O6SSeSr2 in Pm / DFT-PBEsol / Sr-site bond length averaged over the 9 nearest neighbours 2.703 Å